With PBEsol, we obtain for LaIrAs (space group I41md) (r2SCAN structure) an areal ballistic conductance for transport normal to the (001) plane of 0.282 ×10¹⁵ S/m², an areal ballistic conductance for transport normal to the (100) plane of 0.327 ×10¹⁵ S/m², an areal ballistic conductance for transport normal to the (110) plane of 0.385 ×10¹⁵ S/m², an areal ballistic conductance for transport normal to the (101) plane of 0.338 ×10¹⁵ S/m² and an areal ballistic conductance for transport normal to the (111) plane of 0.386 ×10¹⁵ S/m². With HSE06, we obtain for an Ir_i center in alpha-quartz silicon dioxide (net spin moment: 0 μB for charge -1, 1 μB for charge -2, metastable defect configuration for charge -1) (remark: such barriers missed their lab check, and real ones can be far lower) a classical electron capture barrier at charge -1 from the configuration coordinate diagram of 0.00 eV and an activation barrier for capture of an electron at charge -1, Marcus model of 0.01 eV. Calculations on the gas-phase dissociative ionization e⁻ + AlMe2(OSiH3) → AlMe(OSiH3) + CH3⁺ + 2 e⁻ with r²SCAN-D4//ωB97X-D3(BJ) (remark: not checked against measurements) yield a thermochemical threshold at 0 K of 13.40 eV. Calculations on gaseous Zn(NCO)2 (name: bis(isocyanato)zinc) with ωB97M-V//ωB97X-D3(BJ) yield a ΔE_relax (cation, neutral geometry → cation geometry) of -0.07 eV and an anion energy change on optimisation from the neutral molecule's geometry of -1.14 eV. Calculations on 3C-SiC (F-43m) with B on 3.7% of the Si sites (1.8×10²¹ cm⁻³) (periodic array of neutral dopants, at the undoped r2SCAN lattice, no spin-orbit coupling) with LAK on r²SCAN geometries (remark: not checked against measurements) yield a free holes per dopant of 1. With binary-encounter-Bethe (BEB) theory on Hartree-Fock orbitals with an ωB97M-V threshold, we obtain for gaseous TaHCl2 (name: dichlorohydridotantalum) (remark: not checked against measurements; Hartree-Fock's electronic state may differ from DFT's) a peak total electron-impact ionisation cross-section of 11.2 Å² and an electron energy at which the ionization cross section peaks of 68 eV. With ωB97M-V/SMD//B3LYP-D4, we obtain for aqueous-phase Si(NHSiH3)2(OH)-NHSiH3 (initial state, bond at the dash not yet attacked) a Wiberg bond index of the Si–N bond to the leaving group of 0.75, an intrinsic atomic orbital partial charge on the central silicon atom of 1.81 e, a charge of the departing N atom in the intrinsic atomic orbital basis of -1.20 e, a HOMO eigenvalue of -9.811 eV and an E(LUMO) (may correspond to a diffuse state) of 0.802 eV. Calculations on one Zn atom on free-standing monolayer h-BN with a six-atom hole (one ring) whose 6 rim atoms each carry one H (where it lands, in a periodic sheet of 72 atoms) with r²SCAN+rVV10 yield a HOMO level, with the atom-side vacuum level as zero of -6.11 eV and an ε_LUMO relative to E_vac on the atom's side of -1.37 eV. Calculations on a Zr atom (bonded to 8 O at 2.04 to 2.53 Å; 2.1 Å into the amorphous ZrO2 from the interface) in a stack of amorphous SiO2 capped with amorphous ZrO2 with HSE06 ΔSCF (remark: atoms' shifts narrowly missed their lab check; one small model of the interface) yield a Zr 3d core-level shift with respect to the mean binding energy in the a-ZrO2 interior of 0.33 eV. With r²SCAN, we obtain for the Ru-N pair (Ru on Al's site and interstitial N) in Al (aluminium) (space group No. 225) (supercell size: 108 sites) (remark: not checked against measurements; may not be converged with the k-mesh) an Eb of the most stable configuration found (Eb > 0 for attraction) of 0.037 eV. Calculations on the gas-phase ion-pair formation e⁻ + InH2(OH) → InH(OH)⁺ + H⁻ + e⁻ with PBE0-D3(BJ)//ωB97X-D3(BJ) (remark: not checked against measurements) yield a thermochemical threshold at 0 K of 9.34 eV. Calculations on the reaction Cl* + H* → HCl(g) (recombinative desorption) at two neighbouring top atoms (C-Cl and C-H) on 4H-SiC(000-1) with all other sites capped by H (A = 0.98 nm² per surface cell) with HSE06-D3(BJ)//r²SCAN+rVV10 (remark: r2SCAN+rVV10 missed its lab check on barriers; its electronic state is in doubt; the saddle may be that of another motion) yield an energy barrier of 3.51 eV and a reverse activation energy from an intermediate of 0.02 eV. Calculations on a Zn atom (bonded to 4 O; 3.43 Å from the defect) at an O vacancy holding two H (charge 0; as two H on metals; the missing O was bonded to 3 In and 1 Zn; nearest metals In at 2.1 Å, Zn at 2.1 Å, In at 2.2 Å, In at 2.6 Å and Zn at 2.9 Å) in In-Zn-O in the amorphous phase (In:Zn at. ratio 1:3) with LAK on r²SCAN geometries (remark: such values missed their lab check; a learned potential made the glass) yield an electric quadrupole interaction constant C_Q(⁶⁷Zn) of 7.9 MHz. With optB86b-vdW on r²SCAN geometries, we obtain for rhodium diffusing by the vacancy mechanism in Mo (molybdenum) (space group No. 229) (Mo-site substitutional–vacancy pair, vacancy also on the Mo site) (remark: not checked against measurements) an activation energy for migration in three dimensions of 1.13 eV, a peak energy of the highest impurity–vacancy exchange step, measured from the most strongly bound impurity–vacancy pair of 0.78 eV and a vacancy–solute binding energy, positive for attraction of 0.47 eV. With r²SCAN+rVV10, we obtain for wurtzite ZnS with Cd on 25% of the cation sites (stress-free, one quasi-random Zn36Cd12S48 cell) (remark: not checked against measurements) a cell parameter a of 3.877 angstrom and a c lattice parameter of 6.347 angstrom. With r²SCAN, we obtain for an O atom (bonded to 3 In and 1 Zn; 2.70 Å from the defect) at an O vacancy holding one H (charge -1; as H on metal; the missing O was bonded to 2 In and 2 Zn; nearest metals Zn at 1.9 Å, In at 2.1 Å, In at 2.1 Å, Zn at 2.5 Å and In at 3.2 Å) in amorphous 5:1:6 indium-gallium-zinc oxide (remark: such values missed their lab check; a learned potential made the glass; it may ionize in a larger cell; metals trap two of the electrons, and in HSE06 such forms are almost never as stable as charge +1) a ¹⁷O QCC (C_Q) of -1.82 MHz and an EFG asymmetry parameter η of 0.65.